Calculations on an H atom (of a hydroxyl; nearest O at 0.967 and 2.62 Å; its O has Ga at 2.05 Å (which has 3 O), Zn at 2.08 Å (4 O), Ga at 2.15 Å (5 O)) at interstitial H (charge -1; as a hydroxyl; nearest metals Ga at 2.5 Å, Ga at 2.6 Å, Zn at 2.6 Å, Zn at 2.9 Å and Zn at 3.4 Å) in amorphous Ga-Zn-O with Ga:Zn = 1:1 with DFT-r2SCAN (remark: such values missed their lab check, which had only other elements; a learned potential made the glass; metals trap two of the electrons; includes a lasting rearrangement of the glass) yield a quadrupole coupling C_Q of ²H of 0.297 MHz and a field-gradient asymmetry η of 0.03.

With LAK on r2SCAN geometries, we obtain for an H atom (of a hydroxyl; nearest O at 0.968 and 2.37 Å; its O has Zn at 1.92 Å (which has 3 O), Zn at 2.06 Å (4 O), Ga at 2.22 Å (6 O)) at an O vacancy holding two H (charge +2; as one H on metal and a hydroxyl; the missing O was bonded to 1 In, 1 Ga and 2 Zn; nearest metals Zn at 1.9 Å, Zn at 2.0 Å, Ga at 2.2 Å, In at 2.4 Å and Ga at 3.5 Å) in amorphous oxide with a metal composition of In:Ga:Zn = 1:4:1 (remark: such values missed their lab check, which had only other elements; a learned potential made the glass; the structure isn't a minimum in HSE06) a quadrupole coupling C_Q of ²H of 0.289 MHz and a field-gradient asymmetry η of 0.03.

With DFT-r2SCAN, we obtain for an H atom (neighbours Zn at 1.56 Å (which has 3 O), Ga at 1.92 Å (4 O); nearest O at 2.34 and 2.48 Å) at interstitial H (charge -1; as H on metal; nearest metals Zn at 1.6 Å, Ga at 1.9 Å, Ga at 2.7 Å, Zn at 2.7 Å and Zn at 3.6 Å) in amorphous oxide with a metal composition of In:Ga:Zn = 1:3:2 (remark: such values missed their lab check, which had only other elements; a learned potential made the glass; usually not the lowest form at this charge) a quadrupole coupling C_Q of ²H of 0.066 MHz and a field-gradient asymmetry η of 0.34.

Calculations on an H atom (of a hydroxyl; nearest O at 0.976 and 2.14 Å; its O has In at 2.18 Å (which has 4 O), In at 2.24 Å (6 O), Ga at 2.24 Å (5 O)) at interstitial H (charge -1; as a hydroxyl; nearest metals In at 2.4 Å, Ga at 2.6 Å, In at 2.8 Å, Ga at 3.1 Å and Ga at 3.3 Å) in amorphous In-Ga-O with In:Ga = 1:1 with LAK on r2SCAN geometries (remark: such values missed their lab check, which had only other elements; a learned potential made the glass; metals trap two of the electrons, and in HSE06 such forms are almost never as stable as charge +1) yield a quadrupole coupling C_Q of ²H of 0.271 MHz and a field-gradient asymmetry η of 0.05.

Calculations on an H atom (neighbours Ga at 1.62 Å (which has 4 O), In at 2.17 Å (5 O); nearest O at 2.62 and 2.71 Å) at an O vacancy holding two H (charge 0; as two H on metals; the missing O was bonded to 3 In and 1 Ga; nearest metals Ga at 1.8 Å, In at 2.3 Å, In at 2.4 Å, In at 2.5 Å and In at 3.6 Å) in amorphous oxide with a metal composition of In:Ga:Zn = 10:1:1 with HSE06 on r2SCAN geometries (remark: such values missed their lab check, which had only other elements; a learned potential made the glass; includes a lasting rearrangement of the glass) yield a quadrupole coupling C_Q of ²H of 0.072 MHz and a field-gradient asymmetry η of 0.10.

With LAK on r2SCAN geometries, we obtain for an H atom (neighbours Ga at 1.66 Å (which has 4 O), Zn at 1.83 Å (3 O), In at 2.30 Å (5 O); nearest O at 2.43 and 2.46 Å) at an O vacancy holding one H (charge -1; as H on metal; the missing O was bonded to 2 In, 1 Ga and 1 Zn; nearest metals Zn at 1.8 Å, Ga at 2.0 Å, In at 2.2 Å, In at 2.6 Å and In at 3.3 Å) in amorphous oxide with a metal composition of In:Ga:Zn = 3:2:1 (remark: such values missed their lab check, which had only other elements; a learned potential made the glass; it may ionize in a larger cell; metals trap two of the electrons, and in HSE06 such forms are almost never as stable as charge +1; includes a lasting rearrangement of the glass) a quadrupole coupling C_Q of ²H of 0.068 MHz and a field-gradient asymmetry η of 0.46.

Calculations on an H atom (of a hydroxyl; nearest O at 0.971 and 2.00 Å; its O has Zn at 2.01 Å (which has 5 O), In at 2.16 Å (6 O)) at interstitial H (charge -1; as a hydroxyl; nearest metals Zn at 2.2 Å, In at 2.5 Å, Zn at 2.5 Å, Zn at 2.6 Å and Zn at 2.7 Å) in amorphous In-Zn-O with In:Zn = 1:2 with HSE06 on r2SCAN geometries (remark: such values missed their lab check, which had only other elements; a learned potential made the glass; it may ionize in a larger cell; metals trap two of the electrons, and in HSE06 such forms are almost never as stable as charge +1; includes a lasting rearrangement of the glass) yield a quadrupole coupling C_Q of ²H of 0.274 MHz and a field-gradient asymmetry η of 0.05.

Calculations on an H atom (neighbours Zn at 1.59 Å (which has 3 O); nearest O at 2.59 and 2.66 Å) at interstitial H (charge -1; as H on metal; nearest metals Zn at 1.6 Å, Ga at 2.2 Å, Ga at 2.6 Å, Ga at 3.0 Å and Zn at 3.1 Å) in amorphous oxide with a metal composition of In:Ga:Zn = 1:1:4 with DFT-r2SCAN (remark: such values missed their lab check, which had only other elements; a learned potential made the glass; usually not the lowest form at this charge; includes a lasting rearrangement of the glass) yield a quadrupole coupling C_Q of ²H of 0.068 MHz and a field-gradient asymmetry η of 0.08.

With DFT-r2SCAN, we obtain for an H atom (neighbours In at 1.73 Å (which has 5 O), Zn at 1.82 Å (3 O), In at 2.11 Å (6 O); nearest O at 2.25 and 2.39 Å) at interstitial H (charge -1; as H on metal; nearest metals In at 1.7 Å, Zn at 1.8 Å, In at 2.1 Å, In at 3.3 Å and In at 3.4 Å) in amorphous In-Zn oxide (In:Zn = 2:1) (remark: such values missed their lab check, which had only other elements; a learned potential made the glass; usually not the lowest form at this charge) a quadrupole coupling C_Q of ²H of 0.062 MHz and a field-gradient asymmetry η of 0.76.

Calculations on an H atom (neighbours In at 1.86 Å (which has 5 O), In at 1.89 Å (5 O); nearest O at 2.26 and 2.58 Å) at an O vacancy with one H 3.2 Å away (charge -1; as H on metal; the missing O was bonded to 4 In; the metals nearest to the vacant site are In at 1.8 Å, In at 1.8 Å, In at 2.4 Å, In at 3.8 Å and In at 3.8 Å) in amorphous In-Ga-O with In:Ga = 3:1 with HSE06 on r2SCAN geometries (remark: such values missed their lab check, which had only other elements; a learned potential made the glass; metals trap two of the electrons, and in HSE06 such forms are almost never as stable as charge +1) yield a quadrupole coupling C_Q of ²H of 0.050 MHz and a field-gradient asymmetry η of 0.40.

Calculations on an H atom (of a hydroxyl; nearest O at 1.027 and 1.48 Å; its O has Ga at 1.87 Å (which has 4 O), Zn at 2.01 Å (4 O), Zn at 2.19 Å (5 O)) at interstitial H (charge -1; as a hydroxyl; nearest metals Ga at 2.4 Å, Zn at 2.5 Å, Zn at 2.5 Å, Ga at 2.6 Å and Ga at 2.7 Å) in amorphous Ga-Zn oxide (Ga:Zn = 5:1) with DFT-r2SCAN (remark: such values missed their lab check, which had only other elements; a learned potential made the glass; metals trap two of the electrons; includes a lasting rearrangement of the glass) yield a quadrupole coupling C_Q of ²H of 0.135 MHz and a field-gradient asymmetry η of 0.05.

With LAK on r2SCAN geometries, we obtain for an H atom (neighbours Ga at 1.64 Å (which has 3 O), Zn at 1.74 Å (3 O); nearest O at 2.60 and 2.80 Å) at an O vacancy holding two H (charge 0; as two H on metals; the missing O was bonded to 1 Ga and 3 Zn; nearest metals Ga at 1.6 Å, Zn at 2.1 Å, Zn at 2.2 Å, Zn at 3.0 Å and Zn at 3.5 Å) in amorphous Ga-Zn-O with Ga:Zn = 1:5 (remark: such values missed their lab check, which had only other elements; a learned potential made the glass; includes a lasting rearrangement of the glass) a quadrupole coupling C_Q of ²H of 0.065 MHz and a field-gradient asymmetry η of 0.47.